[PET-MAD-S 1.6 (machine-learned potential)] InSSe (space group P2₁/c, monoclinic): G_VRH = 17.48 GPa, Young's modulus (Voigt–Reuss–Hill average) = 44.62 GPa, ν (Hill average) = 0.276, aggregate compressional wave velocity VP = 3.451 km s⁻¹, transverse wave speed cT in a polycrystalline solid = 1.919 km s⁻¹, elastic Debye temperature θD = 213.9 K
[MACE-MPA-0 (machine-learned potential)] GaN₂Ti₇ (space group Fm-3m, cubic): G_VRH = 78.04 GPa, Young's modulus (Voigt–Reuss–Hill average) = 198.8 GPa, elastic tensor component C11 = 230.5 GPa, elastic tensor component C12 = 104.3 GPa, elastic tensor component C44 = 89.96 GPa, ν (Hill average) = 0.274
[MACE-MPA-0 (machine-learned potential)] Co₂Pd₃ (space group C2/m, monoclinic): G_VRH = 64.81 GPa, Young's modulus (Voigt–Reuss–Hill average) = 173.0 GPa, ν (Hill average) = 0.335, aggregate compressional wave velocity VP = 4.993 km s⁻¹, transverse wave speed cT in a polycrystalline solid = 2.489 km s⁻¹, elastic Debye temperature θD = 346.0 K
[PET-OMat-S (machine-learned potential)] AgCuMg₃Y₃Zn (space group P-6, hexagonal): G_VRH = 21.54 GPa, Young's modulus (Voigt–Reuss–Hill average) = 57.18 GPa, elastic tensor component C11 = 79.37 GPa, elastic tensor component C12 = 40.17 GPa, elastic tensor component C13 = 47.56 GPa, elastic tensor component C33 = 68.00 GPa
[PET-OMat-S (machine-learned potential)] Al₂CoMnNi₂Ti₂ (space group P-4m2, tetragonal): G_VRH = 79.95 GPa, Young's modulus (Voigt–Reuss–Hill average) = 207.7 GPa, elastic tensor component C11 = 290.6 GPa, elastic tensor component C12 = 88.60 GPa, elastic tensor component C13 = 135.5 GPa, elastic tensor component C33 = 246.4 GPa
[PET-OMat-S (machine-learned potential)] MoRh₃Ti₄ (space group P4/mmm, tetragonal): G_VRH = 32.93 GPa, Young's modulus (Voigt–Reuss–Hill average) = 93.02 GPa, elastic tensor component C11 = 204.3 GPa, elastic tensor component C12 = 196.7 GPa, elastic tensor component C13 = 122.0 GPa, elastic tensor component C33 = 307.5 GPa
[MACE-MPA-0 (machine-learned potential)] MgSSeTe₂Zn₃ (space group Cm, monoclinic): G_VRH = 20.26 GPa, Young's modulus (Voigt–Reuss–Hill average) = 53.15 GPa, ν (Hill average) = 0.312, aggregate compressional wave velocity VP = 4.023 km s⁻¹, transverse wave speed cT in a polycrystalline solid = 2.104 km s⁻¹, elastic Debye temperature θD = 234.7 K
[MACE-MPA-0 (machine-learned potential)] Hg₅MgSe₆ (space group R3, rhombohedral): G_VRH = 12.86 GPa, Young's modulus (Voigt–Reuss–Hill average) = 34.79 GPa, elastic tensor component C11 = 57.00 GPa, elastic tensor component C12 = 34.41 GPa, elastic tensor component C13 = 26.16 GPa, elastic tensor component C33 = 67.36 GPa